Computed values

crystal  symmetry  system  theory  density of states within about 0.2 eV of the Fermi energy [states/eV per atom]
tetragonal AuS2Sb  No. 99  free-standing 2D crystal, 3-layer-thick film  PBE+D3(BJ)  0.223
monoclinic Se3Zr  No. 11  -  optB86b-vdW  0.101